First-principles data

Crystal  Space group  Case  Theory  Remark  Result
bare Mo(110) versus amorphous Si3N4 with 4.3 NH2 and 4.3 NH per nm²  -  initial uptake of bis(ethylbenzene)molybdenum after the inhibitor acetylacetone (enol) (100 Pa; a layer with a one-molecule gap in each cell wherever it stays), precursor at 10 Pa  transition-state theory on rev-vdW-DF2//r2SCAN+rVV10 (no better than guessing on published processes)  this method missed its lab check on sticking probabilities; first steps on ideal surfaces, not a film's selectivity; one patch of a glass that a learned potential made; the slab has a lower form; this approach missed its lab check on selectivity; uptake on Mo(110) may be too high; uptake on Si3N4 is rough  log10[uptake rate on Mo(110) / uptake rate on Si₃N₄] at 150 °C 14.2; log10[uptake rate on Mo(110) / uptake rate on Si₃N₄] at 250 °C 11.7; log10[uptake rate on Mo(110) / uptake rate on Si₃N₄] at 350 °C 9.9
Mg₂Rh  I4/mmm, tetragonal  -  r2SCAN with spin–orbit coupling + Boltzmann transport  the same calculation in r2SCAN missed its lab check  a-axis phonon-limited resistivity at 295 K 6.90 micro-ohm cm; ρc(295 K), phonon-limited 4.90 micro-ohm cm; phonon-limited electrical resistivity at 295 K, averaged over directions 6.08 micro-ohm cm
gaseous FeS  -  name: iron monosulfide  ωB97M-V//ωB97X-D3(BJ)  not checked against measurements; a ground state's spin is unsure  adiabatic IE 8.16 eV; electron affinity (adiabatic) 1.78 eV; vertical photodetachment energy of the anion 1.87 eV
Ta(NH₂)Br* → Ta(HBr)(NH)* on the N-terminated ε-TaN(101̄1) surface  -  -  rev-vdW-DF2  this method missed its lab check; only an estimate, as no saddle converged  intrinsic activation energy of the surface step, from the adsorbed reactant 2.67 eV
gas-phase reaction Al(CH3CH2CH2CH2)(CH3)2 → Al(C2H5)(CH3)2 + C2H4  -  -  transition-state theory on r2SCAN-D4//PBE0-D3(BJ) with Lindemann falloff  the same calculation in ωB97M-V missed its lab check on main-group rates  log10(k_uni/s⁻¹) at 300 °C, 100 Pa N₂ buffer gas -0.1
gas-phase dissociative electron attachment e⁻ + SiCl2(OSiMe3) → SiCl(OSiMe3)⁻ + Cl  -  -  PBE0-D3(BJ)//ωB97X-D3(BJ)  not checked against measurements  thermochemical threshold Eth(0 K) 2.32 eV
surface reaction CHCHCHCHCH(ads) + O(ads) → CHCHCHCHC(ads) + OH(ads) on Ru(101̄1)  -  -  rev-vdW-DF2  not checked against measurements  ΔE_rxn (species adsorbed separately) -0.10 eV
the gas-phase dissociative ionization e⁻ + GeH3F → GeH3⁺ + F + 2 e⁻  -  -  CCSD(T)//ωB97X-D3(BJ)  not checked against measurements  thermochemical threshold Eth(0 K) 13.35 eV